DFT results

Calculations on a neutral Nb vacancy (site 4 of 5) in Nb14VPt [P4/mmm] (32-atom cell, from the pure elements) with PBEsol yield a defect formation energy of 3.3 eV.
Calculations on the Ca_K defect in CsKO₂ [C2/c] (1/8 substitution) with LDA (remark: doubtful: it includes the strain energy of another functional's geometry) yield a substitution energy of -0.3 eV.
Calculations on a (110)-oriented surface of Co₂Ni₂GeSi₃ [Fmm2] (d_slab = 8.8 Å) with HISS yield a calculated band gap of 0.0 eV.
With HSE06, we obtain for the Sn_Bi defect in LiBaBi [P6₃/mmc] (1/8 substitution) (remark: doubtful: it includes the strain energy of another functional's geometry) a substitution energy of 1.7 eV.
With HSE06, we obtain for Sc₃ZnAl₃Ge₂ [P31m] a density of states within about 0.4 eV of the Fermi level of 0.350 states/eV per atom.
Calculations on a (100)-oriented surface of YbMgGe [Pnma] (d_slab = 10.8 Å) with r²SCAN yield a surface energy of 1.0 J/m².
With r²SCAN, we obtain for the S_Hf⁰ defect in a sheet of Hf₂TiS₆ (36-atom supercell) (remark: doubtful) an ionization potential of 6.6 eV.
With PBEsol, we obtain for a (100)-oriented surface of Ti₅In₂Sb [I4/mmm] (d_slab = 10.4 Å) a surface energy of 1.5 J/m².
Calculations on Sr₂CaAg₆ [P6/mmm] with PET-OMAD-S (machine-learned potential) yield a volume of 25 Å³ per atom.
With r²SCAN, we obtain for Rb₂K₂AuBr₂Cl [P2/m] a mean distance from Rb to its 6 nearest neighbours of 3.359 Å and a mean distance from K to its 6 nearest neighbours of 3.358 Å.
Calculations on Fe substituting for Ge in GeAs2Te4 [R-3m] (14.3% Fe) with HISS yield a net spin moment of the cell of 4 μB and a largest spin moment on one atom of 3.589 μB.
Calculations on the V_Pt⁰ defect (6-fold site) in SrCaPt₈B₂ [P3̄1m] (36-atom simulation cell, with respect to the elemental phases) with HSE06 (remark: doubtful: it includes the strain energy of another functional's geometry) yield a defect formation energy of 0.9 eV.
Calculations on the Ga_Ge defect in Ti₅Ge₃ [P3̄1m] (1/18 substitution) with PBEsol yield a density of states within about 0.4 eV of the Fermi level of 0.737 states/eV per atom.
With r²SCAN, we obtain for the V_Te⁰ defect (site 3 of 4) in Cd₂HgSeTe₂ [P3m1] (36-atom simulation cell, with respect to the elemental phases) a defect formation energy of 1.3 eV.
With PBEsol, we obtain for the Cr_In defect in roquesite (CuInS₂) (1/8 substitution) a net spin moment of the cell of 2.952 μB and a largest spin moment on one atom of 2.782 μB.
With PBEsol, we obtain for a (101̄0)-oriented surface of ZrRhAs [P6̄2m] (d_slab = 5.7 Å) (remark: doubtful: the cells may differ in a second way, such as a distortion that only some of them made, so their differences needn't come from the stated change) a density of states within about 0.2 eV of the Fermi level of 0.843 states/eV per atom.